Calculated properties

A Sc_Nb center in cation-ordered rock salt trilithium niobate (site fraction 1/4) was studied in r²SCAN, where its net spin moment of the cell equals 2 μB and its largest spin moment on one atom equals 0.539 μB. Within r²SCAN, TiRu₆Al₅(010) (No. 65) (film thickness 6.3 Å) is found to have a surface energy of 2.41 J/m². CeCuOTe (No. 129) was studied in GGA-PBEsol, where its volume equals 18.7 Å³ per atom. Within r²SCAN, SnSi₄C₂Ge₃(100) (No. 44) (film thickness 3.5 Å) is found to have a calculated band gap of 1.18 eV. Ta₄NiPt (No. 97) was studied in BLYP, where its density of states within about 0.4 eV of the Fermi level equals 0.882 states/eV per atom and its energy of mixing from Ta2Ni and Ta2Pt in the I4/mcm structure equals -2.657 meV/atom. Within B3LYP, S substituting for O (site 1 of 2) in Mn3B2O6 (Pnnm) (1 in 24) (remark: not the ground state) is found to have a calculated widest gap near the Fermi level of 3.650 eV, a calculated gap between filled and empty levels of 3.650 eV, a net spin moment of the cell of 60 μB and a largest spin moment on one atom of 4.446 μB. A Cu_Ru center in Ru₂NiB₂ (No. 127) (site fraction 1/16) was studied in r²SCAN, where its density of states within about 0.4 eV of the Fermi level equals 0.607 states/eV per atom. A neutral v_Ti center (site 1 of 2) in TiNbC (No. 160) (24-atom simulation cell, with respect to the elemental phases) was studied in HSE (remark: doubtful: it includes the strain energy of another functional's geometry), where its defect formation energy equals 4.35 eV.